{"compound": "CuAu-I In0.5Al0.5As", "method": "optB88-vdW", "computed largest E_g near the Fermi energy [eV]": 0.447, "computed occupied-unoccupied gap [eV]": 0.447}
{"compound": "La2CdSnO6", "space_group": "P21/c", "method": "MACE-MPA-0+D3(BJ) (machine-learned potential)", "lowest zone-center optical phonon frequency (negative if imaginary) [cm^-1]": 61.23}
{"compound": "cubic perovskite BaSnO3", "system": "neutral barium vacancy defect (Vac_{Ba}), 40-atom cell", "method": "RPBE", "computed largest E_g near the Fermi energy [eV]": 0.972, "computed occupied-unoccupied gap [eV]": 0.000, "measured": "undoped BaSnO3 (perovskite, Pm-3m): band gap 3.2 eV"}
{"compound": "Pt2GeSi", "space_group": "Pmc21", "method": "DFT-PBE", "mean atomic volume [Å3/atom]": 16.2}
{"compound": "hexagonal MoN", "space_group": "No. 194", "system": "manganese dopant on a molybdenum site (Mn_{Mo}) (site 1 of 2), 1 in 16", "method": "DFT-PBE", "lattice constant a [Å]": 2.857, "c [Å]": 11.38, "mean distance between the dopant and its 6 nearest neighbours [Å]": 2.174, "volume change per atom [%]": -0.536}
{"compound": "trigonal ordered Ga0.75Al0.25N", "space_group": "No. 156", "system": "phosphorus dopant on a nitrogen site (P_{N}) (site 1 of 4), 1 in 16", "method": "DFT-PBEsol", "computed largest E_g near the Fermi energy [eV]": 1.156, "computed occupied-unoccupied gap [eV]": 1.156, "measured": "Ga0.75Al0.25N (alloy): optical gap 4.2 eV (film, nanostructure, 10 K, approximate absorption edge, waveguide layer in GaN quantum dot heterostructure, photoluminescence excitation)"}
{"compound": "monoclinic Tl3AsSe2S(010) surface", "space_group": "No. 8", "system": "4.8 Å film", "method": "DFT-r2SCAN", "surface energy per unit area [J/m2]": 0.23}
{"compound": "hexagonal MoSSe", "space_group": "No. 186", "system": "two-dimensional structure, 2 layers", "method": "PBE+D3(BJ)", "remark": "doubtful", "CBM effective mass [m₀]": 0.72}
{"compound": "monoclinic ZrVS2Se2", "space_group": "No. 6", "system": "two-dimensional structure, 1 layer", "method": "PBE+D3(BJ)", "magnetic moment per atom [μ_B/atom]": 0.18}
{"compound": "wurtzite GeC", "space_group": "P63mc", "system": "(10-10) surface, 5.6 Å film, hydrogen-capped", "method": "DFT (LDA)", "computed band gap [eV]": 3.02}
{"compound": "hexagonal WVS4", "space_group": "No. 187", "system": "bromine dopant on a sulfur site (Br_{S}) (next to 3 V), 25% Br", "method": "DFT (LDA)", "total spin magnetic moment of the cell [μB]": 0.000, "highest spin moment of any atom [μB]": 0.000}
{"compound": "orthorhombic LiC", "space_group": "No. 71", "system": "neutral lithium vacancy defect (Vac_{Li}), 32-atom cell", "method": "DFT-PBE", "total spin magnetic moment of the cell [μB]": 0.999, "highest spin moment of any atom [μB]": 0.079}
{"compound": "hexagonal Co3Ge2(11-20) surface", "space_group": "No. 187", "system": "5.8 Å film", "method": "MACE-MPA-0 (machine-learned potential)", "surface energy per unit area [J/m2]": 1.43}
{"compound": "orthorhombic ScHO2", "space_group": "No. 36", "method": "PET-OMat-S+D3(BJ) (machine-learned potential)", "mean atomic volume [Å3/atom]": 10.5}
{"compound": "hexagonal Mo3TlTe3(0001) surface", "space_group": "No. 176", "system": "9.1 Å film", "method": "DFT-PBEsol", "electron affinity (EA) [eV]": 4.37}
{"compound": "hexagonal MnSb(10-10) surface", "space_group": "No. 194", "system": "3.4 Å film", "method": "DFT-PBEsol", "magnetic moment per atom [μ_B/atom]": 1.73}